Relaxed structures from a DFT study of V on Al's site at the threading edge (a-type) dislocation in AlN (P63mc)

They can include metastable forms and reference structures, such as a clean host or a free molecule. Learned potentials proposed many of the starting structures, and made any amorphous part.

The defect in the dipole's cell (Al339N340V, charge -2, net moment 2 μB), relaxed in r2SCAN:
680
Lattice="26.4386 0 -0.0002 1.6211 26.9622 -0.0001 0 0 9.9566" pbc="T T T"
Al 19.967 22.032 0.048
N 8.995 9.055 1.823
N 22.221 16.217 1.827
N 25.107 16.384 1.847
N 19.346 16.497 1.845
N 23.581 18.999 1.787
N 20.918 19.08 1.76
N 22.168 0.147 1.898
N 18.897 0.19 1.898
N 25.478 0.255 1.896
N 2.36 0.417 1.895
N 15.574 0.375 1.898
N 5.679 0.589 1.897
N 12.255 0.572 1.898
N 8.967 0.665 1.899
N 20.555 2.818 1.894
N 23.789 2.823 1.895
N 0.626 2.927 1.896
N 17.309 2.904 1.897
N 3.941 3.093 1.898
N 14.006 3.083 1.899
N 7.301 3.3 1.901
N 10.651 3.301 1.901
N 19 5.518 1.892
N 22.179 5.474 1.891
N 25.366 5.51 1.893
N 2.154 5.633 1.898
N 15.795 5.642 1.898
N 5.448 5.848 1.906
N 12.511 5.864 1.907
N 8.985 6.245 1.933
N 20.661 8.185 1.881
N 23.724 8.173 1.881
N 17.62 8.29 1.882
N 26.78 8.259 1.883
N 3.344 8.444 1.881
N 14.637 8.476 1.881
N 6.223 8.731 1.859
N 11.769 8.755 1.858
N 22.202 10.875 1.868
N 25.189 10.921 1.871
N 19.222 10.961 1.87
N 1.699 11.099 1.876
N 16.287 11.154 1.875
N 4.604 11.351 1.873
N 13.385 11.385 1.872
N 7.497 11.607 1.86
N 10.49 11.618 1.86
N 20.734 13.612 1.852
N 23.688 13.576 1.854
N 17.825 13.836 1.866
N 26.611 13.753 1.866
N 3.077 14.002 1.874
N 14.913 14.051 1.872
N 6.001 14.22 1.872
N 11.986 14.241 1.871
N 8.993 14.301 1.871
N 1.552 16.659 1.87
N 16.439 16.726 1.866
N 4.49 16.862 1.875
N 13.494 16.895 1.874
N 7.483 16.97 1.876
N 10.499 16.981 1.876
N 26.38 19.309 1.863
N 18.05 19.381 1.856
N 2.89 19.495 1.874
N 15.077 19.546 1.873
N 5.917 19.618 1.88
N 12.044 19.644 1.879
N 8.981 19.67 1.881
N 20.065 21.932 1.852
N 24.211 21.859 1.854
N 27.417 22.037 1.884
N 16.876 22.131 1.871
N 4.19 22.202 1.886
N 7.376 22.303 1.887
N 10.544 22.327 1.887
N 13.705 22.268 1.884
N 22.142 24.408 1.902
N 25.528 24.547 1.9
N 18.749 24.637 1.896
N 2.416 24.714 1.892
N 15.441 24.831 1.891
N 5.704 24.874 1.892
N 8.955 24.965 1.893
N 12.188 24.952 1.892
V 22.282 20.682 2.283
Al 22.222 17.985 2.435
Al 25.028 18.179 2.443
Al 25.827 21.057 2.445
Al 22.168 1.948 2.474
Al 18.92 1.992 2.474
Al 25.444 2.043 2.475
Al 2.312 2.203 2.476
Al 15.627 2.167 2.476
Al 5.648 2.387 2.476
Al 12.299 2.372 2.476
Al 8.976 2.476 2.476
Al 20.579 4.613 2.476
Al 23.776 4.617 2.477
Al 0.563 4.715 2.479
Al 17.374 4.699 2.477
Al 3.836 4.877 2.482
Al 14.116 4.872 2.481
Al 7.195 5.087 2.502
Al 10.76 5.091 2.5
Al 19.108 7.315 2.479
Al 22.188 7.269 2.477
Al 25.278 7.306 2.479
Al 1.91 7.423 2.483
Al 16.058 7.437 2.482
Al 4.912 7.613 2.486
Al 13.074 7.629 2.486
Al 7.745 7.918 2.492
Al 10.256 7.934 2.495
Al 20.689 9.98 2.474
Al 23.707 9.967 2.474
Al 17.7 10.09 2.476
Al 26.713 10.055 2.478
Al 3.232 10.243 2.479
Al 14.76 10.28 2.477
Al 6.134 10.508 2.476
Al 11.862 10.532 2.476
Al 8.997 10.754 2.475
Al 22.201 12.663 2.465
Al 25.189 12.709 2.47
Al 19.227 12.755 2.467
Al 1.689 12.897 2.474
Al 16.311 12.961 2.471
Al 4.599 13.142 2.476
Al 13.398 13.177 2.475
Al 7.514 13.36 2.48
Al 10.479 13.37 2.479
Al 20.72 15.396 2.453
Al 23.697 15.352 2.456
Al 26.612 15.548 2.466
Al 17.84 15.643 2.465
Al 3.072 15.8 2.474
Al 14.927 15.85 2.471
Al 6.009 15.997 2.479
Al 11.981 16.018 2.477
Al 8.994 16.073 2.479
Al 19.448 18.31 2.462
Al 1.458 18.46 2.47
Al 16.531 18.527 2.469
Al 4.429 18.649 2.475
Al 13.542 18.684 2.473
Al 7.459 18.753 2.476
Al 10.509 18.764 2.476
Al 18.443 21.146 2.452
Al 2.622 21.269 2.462
Al 15.262 21.329 2.464
Al 5.805 21.401 2.47
Al 12.113 21.43 2.47
Al 8.965 21.455 2.472
Al 20.397 23.639 2.474
Al 23.885 23.565 2.467
Al 27.227 23.808 2.462
Al 17.053 23.905 2.465
Al 4.091 23.983 2.468
Al 7.346 24.091 2.471
Al 10.568 24.116 2.471
Al 13.79 24.055 2.469
Al 22.148 26.229 2.47
Al 25.464 26.325 2.473
Al 18.823 26.417 2.474
Al 2.35 26.496 2.472
Al 15.501 26.621 2.471
Al 5.669 26.663 2.472
Al 12.216 26.749 2.472
Al 8.956 26.762 2.472
N 7.713 7.832 4.346
N 10.286 7.84 4.346
N 8.998 10.723 4.332
N 22.2 12.637 4.349
N 20.7 15.35 4.328
N 23.707 15.314 4.329
N 22.183 17.918 4.294
N 25.067 18.122 4.318
N 19.455 18.301 4.342
N 18.321 21.174 4.346
N 18.916 2.018 4.386
N 22.17 1.972 4.386
N 25.447 2.07 4.385
N 2.317 2.236 4.386
N 15.622 2.196 4.387
N 5.654 2.418 4.391
N 12.291 2.403 4.391
N 8.975 2.502 4.391
N 20.581 4.626 4.381
N 23.778 4.632 4.381
N 0.562 4.733 4.382
N 17.376 4.715 4.383
N 3.834 4.9 4.387
N 14.118 4.893 4.388
N 7.214 5.122 4.395
N 10.742 5.124 4.396
N 19.112 7.31 4.371
N 22.189 7.268 4.371
N 25.275 7.304 4.371
N 1.898 7.416 4.37
N 16.072 7.425 4.371
N 4.883 7.588 4.365
N 13.105 7.602 4.365
N 20.686 9.964 4.362
N 23.71 9.953 4.362
N 26.72 10.038 4.365
N 17.692 10.069 4.364
N 3.24 10.22 4.367
N 14.754 10.256 4.367
N 6.14 10.479 4.358
N 11.858 10.501 4.357
N 19.211 12.725 4.353
N 25.203 12.684 4.354
N 1.709 12.87 4.362
N 16.296 12.935 4.362
N 4.617 13.117 4.364
N 13.383 13.151 4.363
N 7.524 13.338 4.355
N 10.471 13.348 4.355
N 26.635 15.514 4.351
N 17.831 15.62 4.355
N 3.091 15.775 4.364
N 14.913 15.827 4.362
N 6.021 15.98 4.364
N 11.971 16.001 4.363
N 8.994 16.059 4.363
N 1.474 18.435 4.359
N 16.52 18.509 4.36
N 4.437 18.638 4.368
N 7.462 18.747 4.37
N 13.533 18.672 4.368
N 10.505 18.757 4.37
N 25.874 21.058 4.382
N 2.633 21.277 4.378
N 15.228 21.337 4.373
N 5.809 21.41 4.377
N 12.102 21.436 4.375
N 8.963 21.462 4.377
N 23.87 23.621 4.399
N 20.384 23.676 4.385
N 27.237 23.844 4.382
N 17.032 23.945 4.382
N 4.098 24.01 4.381
N 7.349 24.112 4.381
N 10.566 24.134 4.381
N 13.781 24.078 4.381
N 22.142 26.26 4.391
N 18.817 26.449 4.386
N 25.465 26.355 4.39
N 2.357 26.532 4.385
N 5.676 26.695 4.385
N 15.491 26.657 4.385
N 8.958 26.787 4.385
N 12.211 26.775 4.385
N 22.714 20.582 4.529
Al 5.434 5.856 4.942
Al 12.528 5.868 4.941
Al 8.991 6.3 4.863
Al 8.996 8.997 4.945
Al 22.208 16.227 4.921
Al 25.099 16.376 4.945
Al 19.377 16.527 4.937
Al 23.544 18.967 4.926
Al 21.057 19.328 4.91
Al 18.104 19.385 4.942
Al 18.897 0.199 4.959
Al 22.165 0.153 4.959
Al 25.469 0.267 4.962
Al 2.356 0.44 4.962
Al 15.579 0.389 4.96
Al 5.679 0.61 4.961
Al 12.257 0.59 4.96
Al 8.969 0.681 4.96
Al 20.555 2.827 4.962
Al 23.788 2.835 4.961
Al 0.622 2.945 4.962
Al 17.312 2.917 4.961
Al 3.938 3.116 4.96
Al 14.01 3.101 4.959
Al 7.301 3.325 4.954
Al 10.653 3.323 4.954
Al 19.007 5.524 4.961
Al 22.179 5.481 4.962
Al 25.361 5.52 4.961
Al 2.141 5.644 4.958
Al 15.809 5.649 4.957
Al 20.662 8.184 4.963
Al 23.723 8.174 4.963
Al 17.626 8.284 4.964
Al 26.775 8.257 4.965
Al 3.336 8.432 4.966
Al 14.647 8.461 4.965
Al 6.226 8.699 4.958
Al 11.767 8.72 4.958
Al 22.2 10.872 4.96
Al 25.192 10.916 4.963
Al 19.218 10.954 4.961
Al 1.706 11.086 4.965
Al 16.284 11.142 4.962
Al 4.614 11.332 4.965
Al 13.378 11.365 4.964
Al 7.508 11.581 4.964
Al 10.482 11.591 4.964
Al 20.727 13.609 4.952
Al 23.688 13.574 4.954
Al 26.618 13.742 4.959
Al 17.825 13.833 4.954
Al 3.087 13.986 4.963
Al 14.908 14.036 4.961
Al 6.012 14.203 4.966
Al 11.979 14.224 4.965
Al 8.995 14.288 4.965
Al 1.548 16.646 4.959
Al 16.451 16.718 4.955
Al 4.491 16.849 4.966
Al 13.497 16.883 4.964
Al 7.484 16.962 4.968
Al 10.5 16.972 4.967
Al 26.335 19.288 4.952
Al 2.868 19.487 4.965
Al 15.096 19.539 4.963
Al 5.909 19.616 4.968
Al 12.05 19.641 4.966
Al 8.98 19.669 4.967
Al 24.065 21.763 4.954
Al 20.019 21.863 5.008
Al 27.385 22.043 4.956
Al 16.86 22.145 4.966
Al 4.177 22.213 4.963
Al 7.372 22.313 4.965
Al 10.544 22.334 4.964
Al 13.705 22.275 4.963
Al 22.135 24.398 4.955
Al 25.499 24.53 4.958
Al 18.763 24.629 4.964
Al 2.402 24.731 4.961
Al 5.7 24.893 4.963
Al 15.446 24.85 4.961
Al 8.956 24.98 4.963
Al 12.191 24.966 4.962
N 6.224 8.731 6.837
N 11.769 8.756 6.836
N 8.995 9.055 6.802
N 22.202 10.873 6.846
N 25.19 10.918 6.848
N 19.223 10.961 6.848
N 13.386 11.386 6.85
N 7.497 11.607 6.838
N 10.491 11.618 6.838
N 20.735 13.61 6.831
N 23.691 13.567 6.83
N 26.613 13.748 6.844
N 17.833 13.847 6.846
N 11.988 14.241 6.849
N 8.994 14.301 6.849
N 22.228 16.188 6.78
N 25.113 16.369 6.823
N 19.376 16.53 6.829
N 1.553 16.658 6.849
N 16.447 16.732 6.844
N 23.619 18.952 6.803
N 21.04 19.214 6.845
N 26.387 19.301 6.835
N 18.069 19.4 6.829
N 19.996 21.984 6.846
N 22.167 0.142 6.875
N 18.897 0.193 6.876
N 25.473 0.245 6.875
N 2.359 0.415 6.874
N 15.569 0.383 6.874
N 5.679 0.588 6.875
N 12.253 0.574 6.876
N 8.967 0.665 6.877
N 20.556 2.817 6.872
N 23.789 2.821 6.873
N 0.625 2.923 6.874
N 17.309 2.905 6.875
N 3.941 3.092 6.876
N 14.004 3.086 6.877
N 7.301 3.3 6.879
N 10.65 3.302 6.88
N 19.001 5.518 6.871
N 22.179 5.473 6.869
N 25.366 5.509 6.871
N 2.153 5.632 6.876
N 15.795 5.643 6.877
N 5.448 5.847 6.884
N 12.51 5.865 6.886
N 8.985 6.245 6.912
N 20.661 8.185 6.859
N 23.725 8.172 6.859
N 17.621 8.29 6.86
N 26.78 8.258 6.861
N 3.344 8.443 6.859
N 14.637 8.477 6.859
N 1.7 11.097 6.854
N 16.289 11.158 6.854
N 4.604 11.351 6.851
N 3.077 14.001 6.853
N 14.916 14.054 6.85
N 6.001 14.22 6.85
N 4.49 16.862 6.853
N 13.498 16.895 6.852
N 7.484 16.971 6.855
N 10.501 16.981 6.854
N 2.893 19.497 6.852
N 15.084 19.546 6.853
N 5.919 19.619 6.858
N 12.047 19.644 6.858
N 8.982 19.67 6.859
N 24.097 21.783 6.894
N 27.403 22.034 6.863
N 16.858 22.137 6.869
N 4.187 22.202 6.865
N 7.375 22.303 6.866
N 10.542 22.327 6.866
N 13.699 22.269 6.865
N 22.132 24.404 6.88
N 25.511 24.515 6.875
N 2.412 24.71 6.871
N 18.735 24.662 6.873
N 15.436 24.836 6.871
N 5.703 24.873 6.871
N 8.955 24.965 6.871
N 12.186 24.953 6.871
Al 22.637 20.482 7.34
Al 22.202 12.659 7.442
Al 25.192 12.703 7.447
Al 19.228 12.755 7.445
Al 16.315 12.967 7.448
Al 23.703 15.337 7.432
Al 20.725 15.391 7.428
Al 26.619 15.538 7.445
Al 17.858 15.662 7.434
Al 14.934 15.853 7.448
Al 22.236 17.919 7.381
Al 25.074 18.143 7.436
Al 19.504 18.368 7.388
Al 1.468 18.459 7.447
Al 16.551 18.533 7.437
Al 13.548 18.683 7.45
Al 25.84 21.038 7.425
Al 18.444 21.169 7.411
Al 2.619 21.269 7.441
Al 15.255 21.33 7.442
Al 5.804 21.401 7.448
Al 12.11 21.43 7.449
Al 23.858 23.57 7.44
Al 20.364 23.66 7.419
Al 27.225 23.805 7.444
Al 17.052 23.913 7.437
Al 4.09 23.983 7.447
Al 7.346 24.091 7.45
Al 10.568 24.116 7.45
Al 13.789 24.056 7.447
Al 22.145 26.229 7.443
Al 25.457 26.31 7.448
Al 18.816 26.432 7.445
Al 15.5 26.625 7.449
Al 22.169 1.945 7.451
Al 18.921 1.994 7.451
Al 25.441 2.037 7.453
Al 2.311 2.202 7.454
Al 15.624 2.171 7.453
Al 5.648 2.387 7.455
Al 12.298 2.374 7.454
Al 8.975 2.476 7.454
Al 20.58 4.612 7.454
Al 23.776 4.616 7.455
Al 0.562 4.713 7.457
Al 17.375 4.7 7.456
Al 3.836 4.876 7.46
Al 14.115 4.874 7.459
Al 7.194 5.086 7.48
Al 10.759 5.092 7.479
Al 19.108 7.315 7.457
Al 22.189 7.269 7.455
Al 25.278 7.304 7.457
Al 1.91 7.422 7.462
Al 16.058 7.438 7.46
Al 4.912 7.612 7.465
Al 13.074 7.63 7.464
Al 7.746 7.918 7.47
Al 10.256 7.935 7.473
Al 20.689 9.98 7.452
Al 23.707 9.965 7.452
Al 17.7 10.091 7.454
Al 26.714 10.053 7.456
Al 3.232 10.242 7.457
Al 14.761 10.282 7.455
Al 6.135 10.508 7.455
Al 11.862 10.533 7.454
Al 8.997 10.754 7.454
Al 1.692 12.894 7.452
Al 4.6 13.142 7.455
Al 13.4 13.178 7.453
Al 7.515 13.36 7.458
Al 10.479 13.371 7.457
Al 3.074 15.799 7.452
Al 6.01 15.997 7.457
Al 11.983 16.018 7.455
Al 8.995 16.073 7.457
Al 4.431 18.65 7.453
Al 7.46 18.753 7.455
Al 10.511 18.763 7.454
Al 8.965 21.455 7.451
Al 2.348 26.493 7.451
Al 5.669 26.663 7.451
Al 12.216 26.75 7.45
Al 8.956 26.762 7.451
N 22.235 17.846 9.237
N 19.112 7.311 9.349
N 22.189 7.268 9.349
N 25.276 7.304 9.349
N 1.899 7.415 9.349
N 16.071 7.426 9.349
N 4.883 7.588 9.343
N 13.105 7.603 9.344
N 7.713 7.831 9.324
N 10.286 7.84 9.324
N 20.686 9.963 9.34
N 23.71 9.951 9.341
N 26.722 10.036 9.343
N 17.691 10.068 9.342
N 3.24 10.22 9.345
N 14.754 10.256 9.344
N 6.14 10.479 9.336
N 11.857 10.501 9.335
N 8.998 10.723 9.311
N 22.201 12.633 9.327
N 19.209 12.722 9.33
N 25.207 12.678 9.332
N 1.71 12.87 9.341
N 16.294 12.935 9.339
N 4.618 13.117 9.342
N 13.383 13.152 9.341
N 7.524 13.338 9.333
N 10.471 13.348 9.333
N 20.705 15.343 9.308
N 23.717 15.297 9.308
N 26.635 15.514 9.329
N 17.827 15.617 9.324
N 3.091 15.775 9.342
N 14.912 15.827 9.339
N 6.021 15.98 9.342
N 11.971 16.001 9.341
N 8.994 16.059 9.341
N 25.068 18.123 9.301
N 19.442 18.286 9.277
N 1.47 18.436 9.338
N 16.53 18.51 9.334
N 4.436 18.638 9.346
N 7.462 18.748 9.348
N 13.538 18.672 9.345
N 10.507 18.758 9.348
N 22.605 20.58 9.338
N 25.848 21.043 9.345
N 18.427 21.154 9.345
N 18.917 2.024 9.364
N 22.171 1.976 9.363
N 25.447 2.069 9.362
N 2.316 2.235 9.364
N 15.62 2.201 9.365
N 5.654 2.417 9.369
N 12.291 2.403 9.37
N 8.975 2.501 9.37
N 20.581 4.628 9.359
N 23.778 4.633 9.358
N 0.562 4.733 9.36
N 17.376 4.716 9.361
N 3.834 4.9 9.365
N 14.117 4.894 9.366
N 7.214 5.121 9.373
N 10.742 5.124 9.374
N 2.624 21.276 9.355
N 15.255 21.331 9.352
N 5.807 21.409 9.356
N 12.11 21.435 9.355
N 8.965 21.462 9.355
N 23.853 23.629 9.36
N 20.381 23.73 9.355
N 27.229 23.839 9.361
N 17.046 23.94 9.359
N 4.096 24.009 9.36
N 7.349 24.111 9.359
N 10.568 24.133 9.359
N 13.786 24.075 9.359
N 22.144 26.273 9.367
N 25.463 26.352 9.363
N 2.356 26.529 9.363
N 18.814 26.47 9.363
N 5.676 26.694 9.364
N 15.493 26.655 9.364
N 8.959 26.787 9.364
N 12.213 26.774 9.364
Al 8.99 6.3 9.841
Al 18.898 0.209 9.938
Al 22.168 0.159 9.938
Al 25.468 0.266 9.94
Al 2.355 0.439 9.941
Al 15.575 0.398 9.941
Al 5.679 0.609 9.94
Al 12.258 0.589 9.939
Al 8.97 0.68 9.938
Al 20.556 2.829 9.94
Al 23.789 2.837 9.94
Al 0.622 2.945 9.94
Al 17.311 2.92 9.939
Al 3.937 3.115 9.939
Al 14.009 3.104 9.938
Al 7.301 3.324 9.932
Al 10.653 3.322 9.932
Al 19.007 5.525 9.939
Al 22.179 5.481 9.94
Al 25.361 5.52 9.939
Al 2.142 5.644 9.936
Al 15.808 5.65 9.935
Al 5.434 5.855 9.92
Al 12.528 5.869 9.919
Al 20.662 8.184 9.941
Al 23.723 8.173 9.941
Al 17.626 8.283 9.942
Al 26.776 8.256 9.943
Al 3.336 8.432 9.945
Al 14.646 8.461 9.943
Al 6.226 8.699 9.937
Al 11.766 8.72 9.936
Al 8.996 8.997 9.923
Al 22.201 10.869 9.939
Al 25.194 10.912 9.942
Al 19.217 10.951 9.939
Al 1.706 11.086 9.943
Al 16.283 11.141 9.939
Al 4.614 11.332 9.943
Al 13.378 11.365 9.942
Al 7.508 11.581 9.942
Al 10.482 11.591 9.942
Al 20.726 13.6 9.932
Al 23.694 13.562 9.935
Al 26.618 13.742 9.938
Al 17.822 13.829 9.931
Al 3.087 13.986 9.942
Al 14.907 14.035 9.939
Al 6.012 14.203 9.945
Al 11.978 14.224 9.944
Al 8.995 14.288 9.944
Al 22.223 16.185 9.929
Al 25.099 16.373 9.931
Al 19.366 16.499 9.914
Al 1.549 16.646 9.938
Al 16.449 16.714 9.934
Al 4.49 16.85 9.945
Al 13.496 16.882 9.943
Al 7.484 16.962 9.946
Al 10.5 16.972 9.945
Al 21.026 19.037 9.895
Al 23.535 18.955 9.912
Al 26.333 19.285 9.943
Al 18.104 19.36 9.938
Al 2.866 19.487 9.946
Al 15.1 19.534 9.942
Al 5.908 19.616 9.946
Al 12.053 19.64 9.945
Al 8.981 19.669 9.946
Al 24.058 21.786 9.947
Al 27.371 22.038 9.941
Al 16.888 22.137 9.937
Al 4.173 22.212 9.942
Al 7.372 22.312 9.943
Al 10.548 22.333 9.943
Al 13.717 22.272 9.941
Al 22.146 24.427 9.939
Al 25.495 24.531 9.946
Al 2.4 24.729 9.941
Al 18.749 24.671 9.945
Al 15.45 24.846 9.94
Al 5.699 24.892 9.941
Al 8.956 24.979 9.941
Al 12.193 24.964 9.94
